Calculated properties

DFT-PBEsol predicts that MgSeO4 (I-4) (-0.75% biaxial strain in the (001) plane) has a calculated band gap of 4.18 eV.